DFT results

thermal ALD of TiSi2 on Si-terminated C49-TiSi2(021) (axes a < c < b) from TiBr4, then SiH4, doses: 10 Pa for 2 s then 100 Pa for 10 s, with 5 s purges / a mean-field microkinetic model on r2SCAN+rVV10//rev-vdW-DF2 (worse than guessing on published processes) (remark: this model missed its lab check; some by-products' volatility is assumed; no growth of TiSi2; that may be false, as this functional puts deposition too far uphill) / net Si GPC at 200 °C 0.00 atoms/nm² / net Ti GPC at 200 °C 0.00 atoms/nm² / net Si GPC at 300 °C 0.24 atoms/nm² / net Ti GPC at 300 °C 0.12 atoms/nm²